First-principles data

Compound & System & Theory & Remark & Result \\
\hline
rearranged form of amorphous Si$_3$N$_4$ with F and NH, after adsorbing 0.9 HF per nm² & removal of one surface atom as NH3(g), cell area 1.16 nm² & r²SCAN+rVV10 & not checked against measurements; a rebuilt layer, which a real surface needn't reach; an upper bound; one patch of a glass that a learned potential made & E$_{rem}$, lowest value among the sites found, any ligands sourced from the surface 4.84 eV \\
InMe3 adsorbed on α-quartz SiO2(10-10) with 7.6 vicinal silanols per nm² & coverage 0.76 per nm², intact & r²SCAN+rVV10 & - & substrate deformation energy E$_{def}$,sub 0.27 eV; distortion energy of the adsorbate, E$_{dist}$,ads 0.06 eV; interaction energy of the deformed adsorbate and surface -1.13 eV; nonlocal dispersion contribution to the adsorption energy -0.31 eV \\
gaseous RuF(CO)4 & name: tetracarbonylfluororuthenium & G0W0@ωB97X-D3(BJ)//ωB97X-D3(BJ) & not checked against measurements & electron binding energy of occupied level 13, numbered downward from the highest with degenerate levels taken together 16.9 eV; electron binding energy of occupied level 14, numbered downward from the highest with degenerate levels taken together 17.2 eV; electron binding energy of occupied level 15, numbered downward from the highest with degenerate levels taken together 19.7 eV; electron binding energy of occupied level 16, numbered downward from the highest with degenerate levels taken together 20.0 eV; electron binding energy of occupied level 17, numbered downward from the highest with degenerate levels taken together 32.8 eV; electron binding energy of occupied level 18, numbered downward from the highest with degenerate levels taken together 35.7 eV \\
GaN, layered hexagonal, buckling suppressed by constraint, cation-site dopants Sr (25%) and Ti (25%) & 0 GPa, Ga$_{24}$Sr$_{12}$Ti$_{12}$N$_{48}$ quasirandom supercell, single configuration & r²SCAN+rVV10 & not checked against measurements & energy relative to the wurtzite phase 273.1 meV per formula unit \\